Simulation summary

When perovskite-phase SrTiO3 ((110) film at -2% biaxial strain, space group Imm2, pseudocubic axes a ≤ b, single domain at 0 K and fixed strain) is calculated with r²SCAN+rVV10 with PBEsol's Born charges and ε∞ (remark: this method missed its lab check; a very soft mode makes the permittivity uncertain normal to the film; functionals disagree over twofold along one direction; functionals disagree on whether it's polar; the cell is polar, so this may be a frozen ferroelectric's response; omits the quantum motion that keeps real SrTiO3 non-polar), the lowest principal static dielectric constant is 116, the median eigenvalue of the static permittivity tensor ε_s is 458 and the maximum static dielectric eigenvalue ε_max is 1150.
When Ruddlesden-Popper Sr3Zr2O7 (stress-free, space group Cmc21, the ideal Ruddlesden-Popper cell's axes a ≤ b, single domain at 0 K and fixed strain) is calculated with DFT-LDA (remark: not checked against measurements), the lowest principal static dielectric constant is 18.0, the median eigenvalue of the static permittivity tensor ε_s is 26.4 and the maximum static dielectric eigenvalue ε_max is 32.2.
We ran DFT-LDA on rutile TiO2 with 1 Ge for Ti in 16 formula units (stress-free, space group Fmmm, the ideal rutile cell's axes a ≤ b, single domain at 0 K and fixed strain) (remark: the same calculation in r2SCAN+rVV10 missed its lab check; functionals disagree over twofold along one direction; undoped rutile TiO2 comes out much too soft) and found that its lowest principal static dielectric constant is 143, its median eigenvalue of the static permittivity tensor ε_s is 149 and its maximum static dielectric eigenvalue ε_max is 236.
When rutile-structured TiO2 with Ti-site Ge substitution (1 in 8 f.u.) (stress-free, space group C2/m, the ideal rutile cell's axes a ≤ b, single domain at 0 K and fixed strain) is calculated with r²SCAN+rVV10 with PBEsol's Born charges and ε∞ (remark: this method missed its lab check; undoped rutile TiO2 comes out much too soft), the lowest principal static dielectric constant is 117, the median eigenvalue of the static permittivity tensor ε_s is 138 and the maximum static dielectric eigenvalue ε_max is 154.
We ran DFT-LDA on Ruddlesden-Popper-type Ca3Ti2O7 ((001) film at -2% biaxial strain, space group Cmc21, the ideal Ruddlesden-Popper cell's axes a ≤ b, single domain at 0 K and fixed strain) (remark: the same calculation in r2SCAN+rVV10 missed its lab check; the cell is polar, so this may be a frozen ferroelectric's response) and found that its lowest principal static dielectric constant is 27.9, its median eigenvalue of the static permittivity tensor ε_s is 64.9 and its maximum static dielectric eigenvalue ε_max is 66.8.
When rutile-structured TiO2 with Ti-site Hf substitution (1 in 8 f.u.) ((110)-oriented single-domain C2/m film, biaxial misfit strain u_m = -2%, parent rutile axes ordered a ≤ b, 0 K, fixed-strain boundary conditions) is calculated with DFT-LDA (remark: the same calculation in r2SCAN+rVV10 missed its lab check; a very soft mode makes the permittivity uncertain normal to the film; for one orientation of the dopants; undoped rutile TiO2 comes out much too soft), the lowest principal static dielectric constant is 68.4, the median eigenvalue of the static permittivity tensor ε_s is 95.3 and the maximum static dielectric eigenvalue ε_max is 329.
We ran DFT (PBEsol) on a rutile TiO2 supercell (12 formula units) containing 2 oxygen vacancies and 4 Al substituting for Ti (lowest arrangement found, stress-free, space group Pmma, the ideal rutile cell's axes a ≤ b, single domain at 0 K and fixed strain) (remark: the same calculation in r2SCAN+rVV10 missed its lab check; undoped rutile TiO2 comes out much too soft) and found that its lowest principal static dielectric constant is 17.0, its median eigenvalue of the static permittivity tensor ε_s is 24.4 and its maximum static dielectric eigenvalue ε_max is 45.0.
We ran DFT (PBEsol) on anatase TiO2 with 1 Te for Ti in 16 formula units (stress-free, space group P-4m2, the ideal anatase cell's axes a ≤ b, single domain at 0 K and fixed strain) (remark: the same calculation in r2SCAN+rVV10 missed its lab check; functionals give different space groups; the gap is narrow, which makes responses unsure) and found that its lowest principal static dielectric constant is 33.5, its median eigenvalue of the static permittivity tensor ε_s is 83.5 and its maximum static dielectric eigenvalue ε_max is 83.5.
We ran DFT (PBEsol) on rutile TiO2 with 2 Al for Ti and 1 O vacancy in 8 formula units (lowest arrangement found, (001) film at -1% biaxial strain, space group Cm, the ideal rutile cell's axes a ≤ b, single domain at 0 K and fixed strain) (remark: the same calculation in r2SCAN+rVV10 missed its lab check; undoped rutile TiO2 comes out much too soft) and found that its lowest principal static dielectric constant is 28.7, its median eigenvalue of the static permittivity tensor ε_s is 31.2 and its maximum static dielectric eigenvalue ε_max is 75.0.
We ran r²SCAN+rVV10 with PBEsol's Born charges and ε∞ on Ruddlesden-Popper-type Sr4Ti3O10 with 2 La and 2 Al substituting for Sr and Ti, respectively, per 2 formula units (lowest arrangement found, stress-free, space group C2, the ideal Ruddlesden-Popper cell's axes a ≤ b, single domain at 0 K and fixed strain) (remark: this method missed its lab check; functionals disagree on whether it's polar) and found that its lowest principal static dielectric constant is 23.8, its median eigenvalue of the static permittivity tensor ε_s is 50.1 and its maximum static dielectric eigenvalue ε_max is 50.3.
When perovskite CaTiO3 with 1 La for Ca and 1 N for O in 8 formula units (lowest arrangement found, stress-free, space group P1, pseudocubic axes a ≤ b ≤ c, single domain at 0 K and fixed strain) is calculated with DFT (PBEsol) (remark: the same calculation in r2SCAN+rVV10 missed its lab check; functionals disagree on how polar it is; the cell is polar, so this may be a frozen ferroelectric's response; r2SCAN+rVV10 overestimates undoped CaTiO3's permittivity), the lowest principal static dielectric constant is 167, the median eigenvalue of the static permittivity tensor ε_s is 199 and the maximum static dielectric eigenvalue ε_max is 246.
When a periodic stack of TiO2 and GeO2 (001) layers sharing one rutile lattice (1 and 3 cation planes in turn, stress-free, space group Cmmm, the ideal rutile cell's axes a ≤ b, single domain at 0 K and fixed strain) is calculated with DFT-LDA (remark: the same calculation in r2SCAN+rVV10 missed its lab check; undoped rutile TiO2 comes out much too soft), the lowest principal static dielectric constant is 18.4, the median eigenvalue of the static permittivity tensor ε_s is 21.9 and the maximum static dielectric eigenvalue ε_max is 28.8.
When rutile-structured TiO2 with Ti-site Ge substitution (1 in 8 f.u.) ((110) film clamped to the lattice of SnO2, space group P1, the ideal rutile cell's axes a ≤ b, single domain at 0 K and fixed strain) is calculated with DFT-LDA (remark: the same calculation in r2SCAN+rVV10 missed its lab check; for one orientation of the dopants; the cell is polar, so this may be a frozen ferroelectric's response; undoped rutile TiO2 comes out much too soft), the lowest principal static dielectric constant is 53.9, the median eigenvalue of the static permittivity tensor ε_s is 64.5 and the maximum static dielectric eigenvalue ε_max is 263.
When rutile TiO2 codoped with 3 Ga_Ti and 3 Ta_Ti per 8 f.u. (one quasi-random cell, stress-free, space group Imm2, the ideal rutile cell's axes a ≤ b, single domain at 0 K and fixed strain) is calculated with r²SCAN+rVV10 with PBEsol's Born charges and ε∞ (remark: this method missed its lab check; undoped rutile TiO2 comes out much too soft), the lowest principal static dielectric constant is 31.3, the median eigenvalue of the static permittivity tensor ε_s is 45.9 and the maximum static dielectric eigenvalue ε_max is 62.1.
When perovskite SrTiO3 with 7 Ca for Sr in 8 formula units (one quasi-random cell, stress-free, space group Pm, pseudocubic axes a ≤ b ≤ c, single domain at 0 K and fixed strain) is calculated with r²SCAN+rVV10 with PBEsol's Born charges and ε∞ (remark: this method missed its lab check; a very soft mode makes the permittivity uncertain along one axis; functionals disagree over twofold along one direction; functionals disagree on how polar it is; the cell is polar, so this may be a frozen ferroelectric's response; omits the quantum motion that keeps real SrTiO3 non-polar), the lowest principal static dielectric constant is 260, the median eigenvalue of the static permittivity tensor ε_s is 343 and the maximum static dielectric eigenvalue ε_max is 770.
We ran r²SCAN+rVV10 with PBEsol's Born charges and ε∞ on SrTiO3 (perovskite, 4 f.u.) with 1 La-for-Sr and 1 Na-for-Sr substitutions (0 K clamped monodomain response, lowest-energy atomic arrangement found, zero-stress geometry in P1, axes a_pc ≤ b_pc ≤ c_pc) (remark: this method missed its lab check; a very soft mode makes the permittivity uncertain along one axis; functionals disagree over twofold along one direction; functionals disagree on how polar it is; the soft mode is very sensitive to the pseudopotentials; the cell is polar, so this may be a frozen ferroelectric's response; its symmetry isn't settled; omits the quantum motion that keeps real SrTiO3 non-polar) and found that its lowest principal static dielectric constant is 227, its median eigenvalue of the static permittivity tensor ε_s is 431 and its maximum static dielectric eigenvalue ε_max is 2130.